First-principles data

RbAgO₂ (No. 47), F substituting for O, 1 in 16; HSEsol; calculated largest energy gap near the Fermi level: 0.929 eV; calculated energy separation between the highest filled and lowest empty states: 0.929 eV; total spin magnetic moment of the cell: 1 μB; largest atomic spin magnetic moment: 0.211 μB
B₅PAs₃Sb (No. 160), neutral B vacancy (next to 1 As and 3 Sb), 40-atom cell; GFN1-xTB (tight binding); calculated largest energy gap near the Fermi level: 0.308 eV; calculated energy separation between the highest filled and lowest empty states: 0.000 eV
Sb₂AsS₂ (No. 12); BEEF-vdW; calculated largest energy gap near the Fermi level: 0.344 eV; calculated energy separation between the highest filled and lowest empty states: 0.344 eV
Na₂H₄NiSe₂O₁₀ (No. 2), Cl substituting for O (site 4 of 5), 1 in 20; DD-r2SCANH (remark: doubtful); calculated largest energy gap near the Fermi level: 3.654 eV